Computed values

Q: What does DFT-r2SCAN give for CdAlPSe [R3m] (on the lattice of ZnAlPSe)?
A: The theoretical energy gap is 2.18 eV.

Task: estimate the DFT (LDA) result for AlVNb [Imma].
Answer: theoretical energy gap 0.00 eV